DFT results

Calculations on orthorhombic Ta2Nb3C2N3 [Amm2, No. 38] (+2% biaxial strain in the (001) plane) with LAK yield a mean density of states in a window of roughly ±0.2 eV centred on EF of 0.498 states/eV per atom.